| formula | symmetry | theory | electronic density of states near the Fermi level (within about 0.4 eV) [states/eV per atom] |
|---|---|---|---|
| tetragonal CuPd2 | #139 | r2SCAN | 1.065 |